Formula  Space group  Functional  Mean electron mass [m_e]
NbRb3S2Te2  Fmm2, no. 42  r²SCAN  1.08